Calculated properties

Q: What does DFT-LDA give for MoCr5Al2 [No. 115]?
A: The near-Fermi-level density of states (DOS, window half-width ≈ 0.4 eV) is 0.654 states/eV per atom.

Q: What does PBEsol+SOC give for GdInO3 [No. 164] (2 + 2 superlattice) (remark: doubtful)?
A: The directionally averaged hole effective mass (harmonic mean) is 0.807 mₑ.